Calculated properties

crystal, space group, system, theory, remark, result
monoclinic LaC2, C2/c, -, PBEsol, -, Θ_D (elastic) 345.1 K
tetragonal CoAg2Cu2, I4/mmm, biaxially strained by +1% in the (001) plane, LDA, -, average DOS within approximately ±0.2 eV of the Fermi level 0.789 states/eV per atom; spin polarization ratio near the Fermi energy -63.83 %; maximum local spin moment 1.323 μB; orbital magnetic moment of the most magnetic element 0.106 μB; elastic strain energy 0.430 meV per atom; average of the two in-plane principal stresses (tension taken as positive) 0.653 GPa
monoclinic Al5InNP3As2, Pm, -, HSE06, -, calculated energy band gap 0.6 eV
tetragonal LaAuGa2Al4, P4/mmm, -, r2SCAN, without LO-TO splitting, highest phonon wavenumber at q = 0 (without LO–TO splitting) 347 cm-1
BaLa2FeS5, I4/mcm, no spin, revM06, -, calculated energy band gap 3.2 eV
tetragonal AlGaSnBi2, I-4m2, -, PBEsol, -, mass per unit volume 8.265 g/cc; avg. NN distance r_NN 2.995 angstrom
orthorhombic ScHfAu4Si2, Amm2, lattice parameters set to ScHfPt4Si2 values, SevenNet-0 (machine-learned potential), -, "Hill-averaged shear modulus G_H 32.47 GPa; Hill-averaged Young's modulus 92.44 GPa; Poisson's ratio (Voigt–Reuss–Hill average) 0.424; aggregate compressional wave velocity V_P 4.230 km/s; speed of sound (shear waves, polycrystal) 1.539 km/s; Θ_D (elastic) 205.8 K"
HfTiIr6, Fm-3m, -, SevenNet-0 (machine-learned potential), -, incompressibility 280 GPa